According to Boltzmann equation in r²SCAN, orthorhombic BaLaGaO4 (P212121) has a fraction of the phonon thermal conductivity carried by interband tunneling at 300 K (r2SCAN BTE) of 21.41 %, a r2SCAN Boltzmann-transport lattice thermal conductivity anisotropy (highest/lowest direction) at 300 K of 1.05, a minimum over directions of the lattice thermal conductivity κl at 300 K from r2SCAN Boltzmann transport of 1.98 W/(m·K), an average frequency-normalised phonon broadening at 300 K at the r2SCAN level of 3.2 % and an isotropic average of the lattice thermal conductivity tensor at 300 K (Boltzmann transport, r2SCAN meta-GGA) of 2.04 W/(m·K).
According to HSE06 hybrid DFT, cubic HgIn2O4 (Fd-3m) has a calculated Eg (direct) of 1.72 eV, a mass density of 8.27 g/cm3 and an energy relative to competing phases of 14 meV per atom.
According to r²SCAN+U, orthorhombic NaMgVO4 (Pnma) has a formation energy per atom of -2.60 eV per atom.
At the AMSET without the carriers' screening of phonons (r²SCAN's bands fitted to HSE06's, with spin-orbit coupling) level, orthorhombic ScSI (Pmmn) shows a fraction of electron scattering due to polar phonons in the pure crystal at 600 K of 94 %, an AMSET n-type PF_best/PF_worst at 600 K and the optimal doping for the best axis of 108.6, a peak n-type thermoelectric power factor S²σ at 600 K along the most favorable axis, from AMSET of 27.8 μW/(cm K²), a σ (AMSET, ne = 10¹⁹ cm⁻³, T = 600 K) of 3 S/cm and an electron mobility at n = 10¹⁹ cm⁻³ and 600 K (AMSET) of 2 cm²/(V s).